Calculated properties

Calculations on a single Rh adatom at an A step (with a square microfacet) of Ag(111) with transition-state theory on r²SCAN+rVV10 (remark: this method missed its lab check on barriers; the adatom is metastable, as it's lower once it enters or rearranges the surface; the prefactor is assumed, and may be tenfold off; only a scale, as the barrier is under 3 kT) yield a k_ex,down per path (T = 250 °C) of 1.1e+11 s⁻¹ and a k_ex,down per path (T = 400 °C) of 2e+11 s⁻¹. Calculations on grain-boundary diffusion of Si in the bcc Mo Σ13 (431)[-111] symmetric tilt boundary with RPBE (remark: the same calculation in r2SCAN missed its lab check) yield a Q = E_f + E_m along [-111] (E_f = 0 if no defect must form) of 1.64 eV, a Q = E_f + E_m along [2-57] (E_f = 0 if no defect must form) of 2.79 eV, a minimum activation energy over directions, referenced to bulk diffusion of -2.15 eV and a Q_gb,min − Q_bulk + E_seg of -2.85 eV. With r2SCAN, we obtain for an O atom (bonded to 1 In and 2 Ga; 2.56 Å from the defect) at an O vacancy holding one H (charge +1; as H on metal; the missing O was bonded to 1 In, 1 Ga and 1 Zn; nearest metals In at 1.7 Å, Zn at 2.1 Å, Ga at 2.4 Å, In at 3.2 Å and In at 3.4 Å) in non-crystalline In–Ga–Zn oxide with [In]:[Ga]:[Zn] = 2:3:1 (remark: not checked against measurements; a learned potential made the glass; includes a lasting rearrangement of the glass; without the cell's charged background, about 0.2 eV higher per unit of positive charge; with the core hole its sign may differ) an O 1s XPS binding energy shift (initial-state approximation) referenced to the mean of all O sites in the defect-free film of -0.05 eV and an initial-state O 1s core-level shift (CLS) from the same atom's binding energy in the pristine structure of -0.09 eV. Calculations on an F atom (in F2N; bonded to N; F-N 1.44 Å) of reacted NF3 (split into F2N (on N) and F (on Hf)) on aminated monoclinic HfO2(001) (bridging NH2: 3.8 nm⁻², bridging OH: 3.8 nm⁻²) (coverage 0.95 per nm²) with PBEsol ΔSCF on r²SCAN+rVV10 geometries (remark: its lab check passed, but had no case like this; the surface is metastable, as it has a lower form; other products may be lower; less sure, as electrons probably drifted into a level that the hole pulls down) yield a F 1s BE (vs. E_vac of the adsorbate-free surface, one-point calibration to experiment) of 691.16 eV. With r2SCAN, we obtain for a Ga atom (bonded to 4 O; to 5 O without the defect; 3.10 Å from the defect) at interstitial H (charge -1; as a hydroxyl; nearest metals Ga at 2.4 Å, Ga at 2.7 Å, In at 2.8 Å, In at 3.0 Å and Ga at 3.1 Å) in non-crystalline In–Ga–Zn oxide with [In]:[Ga]:[Zn] = 1:4:1 (remark: not checked against measurements; a learned potential made the glass; metals trap two of the electrons, and in HSE06 such forms are almost never as stable as charge +1; without the cell's charged background, about 0.2 eV higher per unit of positive charge; with the core hole its sign may differ) a Ga 1s XPS binding energy shift (initial-state approximation) referenced to the mean of all Ga sites in the defect-free film of -0.30 eV and an initial-state Ga 1s core-level shift (CLS) from the same atom's binding energy in the pristine structure of 0.04 eV. With PBEsol, we obtain for polar orthorhombic (Pca21) Hf0.5Zr0.5O2 with Sc on 9.38% of the cation sites and P on 9.38% of the cation sites (stress-free, one quasi-random Hf13Zr13Sc3P3O64 cell, single domain, axis 1 the long one and 3 along the polarization as counted from fluorite) (remark: not checked against measurements) a stress-form piezoelectric constant (e33) of -0.23 C m⁻², a stress-form piezoelectric constant (e31) of -1.17 C m⁻², a stress-form piezoelectric constant (e32) of -1.15 C m⁻², a stress-form piezoelectric constant (e15) of -0.09 C m⁻² and a stress-form piezoelectric constant (e24) of 0.77 C m⁻². Calculations on a B substitutional on C next to a Mg substitutional on Si (B_C–Mg_Si) in 4H-CSi (4H polytype, charge -1, on the C site with 4 Si at 1.89 Å and the Si site with 4 C at 1.89 to 1.90 Å) with r2SCAN yield a q_Bader(Si) averaged over 2 atoms 4.0 Å from the defect center of 2.73 e. Calculations on Ru on the Si site at the (011) twin boundary in MnP-type NiSi (1.51 solute atoms per nm²) with r²SCAN + Landauer transport (remark: this method missed its lab check on pure metals' clean boundaries; may not be converged) yield a RA_doped − RA_clean of 0.66 fΩ m², an areal resistance of 2.50 fΩ m², a mean electron reflection probability of 58.4 % and an area-normalized Landauer conductance of 0.2341 ×10¹⁵ S/m². With r2SCAN, we obtain for a Ga atom (bonded to 4 O; 3.90 Å from the defect) at an O vacancy (charge +2; the missing O was bonded to 2 In and 1 Zn; nearest metals In at 2.4 Å, Zn at 2.5 Å, In at 2.6 Å, In at 3.3 Å and In at 3.6 Å) in amorphous In-Ga-Zn oxide (In:Ga:Zn = 10:1:1) (remark: such values missed their lab check; a learned potential made the glass; the structure isn't a minimum in HSE06; includes a lasting rearrangement of the glass) a ⁷¹Ga C_Q of 20.2 MHz and an asymmetry η_Q of the quadrupole coupling tensor of 0.21. Calculations on In solute substituting for W at the 71° mixed dislocation with Burgers vector 1/2⟨111⟩ in cubic W [#229] (Burgers vector 1/2⟨111⟩, line along ⟨111⟩, glide plane (110), one defect per 8.2 Å of line) with PBEsol (remark: the same calculation in r2SCAN missed its lab check) yield a dislocation binding energy E_b (E_b > 0 means attraction) of 1.16 eV. Calculations on substitutional F on the O site in amorphous In-Zn-O (In:Zn = 1:1) (at an O site originally bonded to Zn at 1.95 Å, In at 2.07 Å, Zn at 2.08 Å, In at 2.14 Å) with DD-PBE0 (remark: a learned potential made the glass; not checked against measurements; one site in one model) yield a Fermi level, counted upwards from the conduction band minimum, at which the ion takes two electrons and parts into a neutral O vacancy and a distant ion (charge +1) of 0.31 eV. Calculations on the band of the Si-N stretch of N bonded to two C and Si (mixed with the symmetric N-C stretch of CH3 bonded to N; one mode per cell) at the reacting site after the step SiMe3(NMe2) → SiMe3* + NMe2* on bare buckled-dimer Si(100)-p(2×2) surface (1.2 nm² cell) with PBEsol (remark: the product may have lower forms) yield a harmonic frequency of 655 cm^-1. With RPBE + transition-state theory with a kT/h prefactor, we obtain for O vacancy close to the Si(001)/Si4O5N2 interface (1.9 Å into the amorphous Si4O5N2 from interface 1, total charge 0, reaction: Si-Si + HF → Si-F + H-Si) (remark: one path at one site in one model; not checked against measurements) a log₁₀ of the forward reaction rate (s⁻¹) including zero-point energy at 125 °C of 7.1, a log₁₀ of the forward reaction rate (s⁻¹) including zero-point energy at 400 °C of 9.7, a base-10 logarithm of the reverse rate constant (s⁻¹) including zero-point energy at 125 °C of -11.6 and a base-10 logarithm of the reverse rate constant (s⁻¹) including zero-point energy at 400 °C of -1.4. With harmonic transition-state theory on rev-vdW-DF2, we obtain for bromine loss from adsorbed SiH2Br2 (SiH2Br2* → SiH2Br* + Br*) on the Mo/Si-terminated (110) slab of tetragonal MoSi2 (remark: this method missed its lab check on barriers; it probably has a faster way to split; the saddle is mainly another motion than the bond's breaking) a lg(k_fwd/s⁻¹) at 200 °C of 9.3, a lg(k_fwd/s⁻¹) at 300 °C of 9.9, a lg(k_fwd/s⁻¹) at 400 °C of 10.2, a log10 of the reverse rate coefficient in s⁻¹ per surface site at 300 °C, for unit coverages of the reacting species of 8.5 and a common logarithm of the reaction probability per molecule striking the surface from the gas at 300 °C of 0.0. Calculations on a Zn atom (bonded to 4 O at 1.91 to 2.09 Å) (the higher in coupling of 2 such) in non-crystalline In–Ga–Zn oxide with [In]:[Ga]:[Zn] = 1:1:4 (defect-free, quenched sample 6) with r2SCAN (remark: such values missed their lab check; a learned potential made the glass) yield a ⁶⁷Zn quadrupolar coupling constant C_Q of 22.9 MHz and an asymmetry η_Q of the quadrupole coupling tensor of 0.43. With PBEsol on rescaled r²SCAN geometries, we obtain for a single B atom inserted into amorphous Ta4N5 (mean over cells, without zero-point energy) (remark: not checked against measurements; the chain of hops may not join up in DFT; for H in metallic glasses such barriers are mostly above the measured ones; a learned potential made the glass) an effective permeation barrier per atom, relative to α-rhombohedral B of 2.07 eV. With optB88-vdW//rev-vdW-DF2, we obtain for SiCl3CH3 on Si/Ti-terminated Ti5Si3(0001) (remark: the same calculation in rev-vdW-DF2 missed its lab check on binding energies; the program warned about an electronic state) an adsorption free energy in the harmonic approximation at 200 °C and 10 Pa of 0.21 eV, an adsorption free energy in the harmonic approximation at 300 °C and 10 Pa of 0.46 eV and an adsorption free energy in the harmonic approximation at 400 °C and 10 Pa of 0.72 eV. With r²SCAN ΔSCF on HSE06 geometries, we obtain for an added N atom (bonded to 1 In at 2.07 Å and 3 Hf at 2.12 to 2.25 Å; 1.5 Å into the amorphous HfO2 from the interface) at an O vacancy with 2 N in place of 2 O beside it (charge +3; spin moment 1 μB; 1.0 Å into the amorphous In2O3 from the interface) in a stack of amorphous HfO2 on amorphous In2O3 (remark: atoms' shifts narrowly missed their lab check; one small model of the interface; the mean of any spin-split line; includes a wider rearrangement of the stack; an unsure alignment; atoms move off their sites; the defect has rebonded away from its first site) a N 1s BE vs. amorphous In2O3 VBM (calibrated to one measured line) of 394.34 eV. With ωB97M-V/SMD//B3LYP-D4 with no outer waters, we obtain for the aqueous conversion of [Y(H3SiO4)(OH)(H2O)6]⁺ (square antiprismatic, singlet, ligand bound by 1 O, protonated at O ×3) to [Y(H3SiO4)(OH)(H2O)4]⁺ (octahedral, singlet, ligand bound by 1 O, protonated at O ×3) (balanced by liquid water; ligand, in any protonation state: silicate) (remark: not checked against measurements) a Gibbs energy change under standard-state conditions at 25 °C of 12.9 kJ mol⁻¹. Calculations on Se on Sb's site in zinc-blende GaSb [F-43m] with DD-RSH-CAM (remark: an unsure finite-size correction; not converged with the cell's size; spin-orbit coupling matters here, and is left out; this method missed its lab check) yield a (1+/0) thermodynamic transition level above the valence band edge of 0.93 eV and a donor ionization energy (1+/0) of 0.09 eV. Experimentally, GaSb (phase not stated) has a defect level below the conduction band of 0.07 eV (for Se, 77 K, donor, electrical measurements). Calculations on an F atom (bonded to Cl, and to Zr of the surface; one of 2 alike) of intact adsorbed ClF3 on bare monoclinic ZrO2(-111) (coverage 0.75 per nm²) with r²SCAN ΔSCF on r²SCAN+rVV10 geometries (remark: not checked against measurements; at best metastable, as a reacted form is lower) yield an initial-state part of the F 1s shift (relative to F bonded to Cl in gaseous ClF3, F-Cl 1.71 Å) of -0.26 eV. Calculations on the aqueous cleavage of the Al-N bond of Al(OH)F(H2O)-NHAl(OH)2(H2O) (a cluster model of AlN) by H3PO4 (3 further explicit waters, etchant at 1 mol/L, a path on which the metal first binds the new group) with ωB97M-V/SMD//B3LYP-D4 (remark: this method missed its lab check; the change with temperature is unreliable; rough, as its top isn't a saddle; the metal has fewer neighbors than in many solids, so may react far more easily than its film; the metal may hold too few waters; ωB97M-V's barriers on metals are below measured ones; forms with a further bridge, which can be much lower, were left out) yield a Gibbs free energy barrier at 80 °C (largest rise from the reactants or any preceding minimum) of 67.3 kJ mol⁻¹, a log10(k_Eyring/s⁻¹) per bond at 80 °C with 1 mol/L etchant of 2.9, a Gibbs free energy barrier at 160 °C (largest rise from the reactants or any preceding minimum) of 66.3 kJ mol⁻¹ and a log10(k_Eyring/s⁻¹) per bond at 160 °C with 1 mol/L etchant of 5.0. Calculations on an O atom (bonded to 4 Zn; 3.44 Å from the defect) at interstitial H (charge -1; as a hydroxyl; nearest metals Zn at 2.5 Å, Zn at 2.5 Å, Zn at 2.6 Å, Zn at 2.7 Å and In at 2.9 Å) in a-In-Zn-O (cation ratio In:Zn = 1:5) with LAK on r²SCAN geometries (remark: such values missed their lab check; a learned potential made the glass; it may ionize in a larger cell; metals trap two of the electrons, and in HSE06 such forms are almost never as stable as charge +1; includes a lasting rearrangement of the glass; the sign means little, as η is near 1) yield a nuclear quadrupole coupling constant C_Q of ¹⁷O of -1.96 MHz. With PBEsol on HSE06 geometries, we obtain for C on O's site in bixbyite In2O3 [Ia-3] (charge +3, spin 1/2, about C1 symmetry, nucleus: In with 5 O at 2.04 to 2.33 Å, 3.8 Å from the atom with the most spin) (remark: this charge is never the stable one; the isotropic part lacks core polarization) an isotropic part of the ¹¹⁵In hyperfine interaction of 265 MHz and a ¹¹⁵In anisotropic HF coupling A_aniso (A∥ = A_iso + 2A_aniso) of 3.78 MHz. Calculations on the reaction Ni(EtCp)2(g) + 1/2 [Al(N(CH3)2)3]2(g) → NiAl(s) + 2 cyclo[C(CHCH3)CHCHCHCH](g) + 3/2 HN(CH3)2(g) + 3/2 CH3NCH2(g) + H2(g) with ωB97M(2) with measured sublimation enthalpies and rev-vdW-DF2's formation energy of the solid (remark: the same calculation in ωB97M-V missed its lab check) yield a reaction enthalpy ΔH at T = 298 K of 4.80 eV. Calculations on P-substituted InGaZnO4 (R3m, 11.1% of the Ga sublattice, 1.4×10²¹ cm⁻³) (crystal with Ga and Zn in separate layers, periodic array of neutral dopants, at the undoped r2SCAN lattice, site symmetry m, no spin-orbit coupling) with HSE06 on r²SCAN geometries (remark: not checked against measurements; another form is close in energy, and other methods may prefer it) yield a rigid-band Fermi level above the CBM of the pristine host at the same electron density of 1.896 eV and a DOS at the Fermi level in the rigid-band approximation (undoped host, same electron density) of 3e+21 per eV per cm³. Calculations on an O atom (bonded to 3 In and 1 Ga; 3.40 Å from the defect) at an O vacancy with one H 3.4 Å away (charge -1; as H on metal; the missing O was bonded to 2 In, 1 Ga and 1 Zn; the metals nearest to the vacant site are In at 1.9 Å, In at 1.9 Å, In at 2.5 Å, Zn at 2.5 Å and Ga at 3.3 Å) in amorphous In-Ga-Zn oxide (In:Ga:Zn = 3:1:1) with r2SCAN (remark: such values missed their lab check; a learned potential made the glass; metals trap two of the electrons, and in HSE06 such forms are almost never as stable as charge +1) yield a nuclear quadrupole coupling constant C_Q of ¹⁷O of 2.92 MHz and an asymmetry η_Q of the quadrupole coupling tensor of 0.85. With HSE06-D3(BJ)//r²SCAN+rVV10, we obtain for the etch step (*Ge)2(*SiH)Ge• + CHF3(g) → (*Ge)2(*SiH)GeF + CHF2(g) (the dangling bond taking F from CHF3) on (2×1) Si0.5Ge0.5(100) with one hydrogen atom chemisorbed on each atom of the surface dimers (1.22 nm² cell) (remark: its k-points omit Γ, so the gap may be too wide; one random arrangement of the alloy) a bottom of the slab's unoccupied states relative to vacuum at the end of the step, with any evolved gas removed of -3.56 eV. Calculations on Al on Ga's site next to Be on Ga's site in wurtzite GaN [P63mc] (net spin 1 μB at charge 0 and 0 μB at charge -1) with r2SCAN (remark: one charge would lose its carrier to a band) yield a configuration-coordinate difference ΔQ between the q = 0 and q = -1 equilibrium geometries of 2.35 amu^½ Å and a largest atom displacement on changing charge state, 0/-1 of 0.41 Å. With r2SCAN, we obtain for the substitutional Al-Ti pair (both on Ru sites) in hexagonal Ru [#194] (96-site supercell) (remark: not checked against measurements; only an order of magnitude, with no vibrational entropy) a common logarithm of the equilibrium pair formation constant at 100 °C (pairs over the product of unbound solutes, each normalised per host atom, at infinite dilution) of 1.7 and a common logarithm of the equilibrium pair formation constant at 400 °C (pairs over the product of unbound solutes, each normalised per host atom, at infinite dilution) of 1.4. Calculations on CH3OH(ads) → CH3(ads) + OH(ads) on Ir(111) at an acac precoverage of 1.9 nm⁻² (1.61 nm² cell, acac: acetylacetonate) with RPBE//rev-vdW-DF2 (remark: the barrier may be too high, as the path starts above the reactants' lowest state; only an estimate, as no saddle converged) yield a reverse reaction barrier with respect to separately adsorbed products of 2.35 eV and an apparent activation barrier, referenced to the gas-phase reactant of 2.25 eV. With HSE06, we obtain for a F substitutional on O next to a W substitutional on Hf (F_O–W_Hf) in ordered Hf0.5Zr0.5O2 [#7] (polar orthorhombic phase, Hf and Zr in alternate (001) planes, charge -1, spin 1, on the O site with 2 Hf and 1 Zr at a mean 2.11 Å, about C1 symmetry, nucleus: F with 1 Zr at 2.29 Å, 1 Hf at 2.30 Å, 1 W at 2.32 Å and 2 O at 2.52 to 2.58 Å, part of the defect, 2.32 Å from the atom with the most spin) (remark: in a test radical the isotropic part was over 25% off the all-electron value) a ¹⁹F hyperfine A-tensor eigenvalue with the smallest absolute value of 27.2 MHz, an intermediate-magnitude principal value of the ¹⁹F hyperfine tensor of 35.6 MHz, a ¹⁹F principal hyperfine coupling constant (largest in magnitude) of 53.2 MHz and a core-polarization contribution to the isotropic ¹⁹F hyperfine constant of -3.42 MHz.